Simulation summary

Within r2SCAN ΔSCF on r2SCAN+rVV10 geometries, a C atom (bonded to 3 H and O) of intact adsorbed MeOH on (0001) face of alpha-phase Al$_2$O$_3$, hydroxylated to 5.1 terminally bound and 5.1 bridge-bonded OH per nm² (surface coverage 0.73 nm⁻²) (remark: not checked against measurements; a bond of the surface opens) is found to have a C 1s BE shift referenced to C with 3 H and one O as bonded neighbours in methanol vapour of 0.53 eV, an initial-state part of the C 1s shift (relative to C bonded to 3 H and O in gaseous MeOH) of 1.70 eV and a final-state (screening) part of the C 1s shift (relative to C bonded to 3 H and O in gaseous MeOH) of -1.17 eV.
A C atom (in C5H5; bonded to H and 2 C; one of 3 alike) of reacted MgCp2 (turned into C10H10ClMg (with Cl from the slab, on Cl and Si)) on Si$_{0.5}$Ge$_{0.5}$(100)-(2×1) with the dangling bond of every dimer atom saturated by one Cl (surface coverage 0.82 nm⁻²) was studied in HSE06 ΔSCF on r2SCAN+rVV10 geometries (remark: not checked against measurements; one random arrangement of the alloy; other products may be lower; less sure, as electrons probably drifted into a level that the hole pulls down), where its ΔBE(C 1s) vs. C bonded to H, 2 C and Mg in MgCp2(g) equals -0.19 eV.